DFT results

Crystal, Space group, System, Functional, Remark, Result
rubidium fluoride (RbF), R3m, -, HSE06, doubtful, hole mass (harmonic mean over directions) 3.694 m_e
thortveitite-type Sc2Ge2O7, C2/m, -, r²SCAN50, -, calculated smallest direct gap 9.855 eV; median energy of the optical transitions 14.62 eV
BeSeTeZn, P3m1, -, GGA-PBEsol, -, volume 22.3 Å³/atom
Al2MnOs3, Cmmm, under an applied pressure of 8 GPa, GGA-PBEsol, -, calculated band gap 0.00 eV
Au4Cu2Li3, C2/m, -, GGA-PBEsol, -, calculated band gap 0.00 eV
AsBiGa2Sn4, Aem2, +3.6% (001) biaxial strain, r²SCAN+SOC, -, density of states within about 0.4 eV of the Fermi level 0.141 states/eV per atom
AsCoO6Sr2, I4/m, -, r²SCAN, not the ground state, net moment 0.40 μB/atom
B4GaNP4, R3m, -, MACE-MPA-0 (machine-learned potential), -, energy of formation -0.12 eV/atom
AlB2-type niobium diboride, P6/mmm, -, SG4, -, volume 9.1 Å³/atom
BrISn, Pnma, "+1.5% equibiaxial strain in (001), other strain components zero", HSE06, -, calculated smallest direct gap 3.074 eV
Co6FeHf2, C2/m, "+3% equibiaxial strain in (010), other strain components zero", r²SCAN, -, density of states within about 0.2 eV of the Fermi level 0.880 states/eV per atom; spin polarisation near the Fermi level -53.76 %; largest spin moment on one atom 2.607 μB
BiNaO6SrTi, F-43m, -, r²SCAN, -, volume 12.9 Å³/atom
Al3In2N7Sc2, Cm, -, CHGNet 0.3.0+D3(BJ) (machine-learned potential), -, volume 10.5 Å³/atom
cadmium cyanamide (CdCN2), I-42d, -, GGA-PBEsol, -, elastic Debye temperature 233.9 K
Al2CTi6, Fm-3m, -, RPA@PBEsol, doubtful: it includes the strain energy of another functional's geometry, energy of formation -0.43 eV/atom
Au2CdGeTe4, Amm2, -, vdW-DF2, doubtful: it includes the strain energy of another functional's geometry, energy relative to the I-42m order 24.50 meV/atom